Calculated properties

formula	symmetry	system	method	result
rhombohedral V₂ZnN	R3̄m, No. 166	in the unit cell of Ti₂ZnN	PBEsol	near-Fermi-level density of states (DOS, window half-width ≈ 0.2 eV) 0.654 states/eV per atom; avg. Fermi velocity v_F 2.894 10⁵ m/s; unscreened plasma energy averaged over polarisation directions 3.731 eV; ab-plane unscreened plasma frequency 3.495 eV; intraband plasma energy for polarisation parallel to the c axis 4.162 eV; bulk resistivity × MFP, directional mean 12.24 10⁻¹⁶ Ω m²
orthorhombic LaCoRh	Imma, No. 74	in the unit cell of LaIrRh	PBEsol	near-Fermi-level density of states (DOS, window half-width ≈ 0.2 eV) 1.104 states/eV per atom; spin polarisation near the Fermi level -46.02 %; max. atomic spin moment m_s 1.043 Bohr magnetons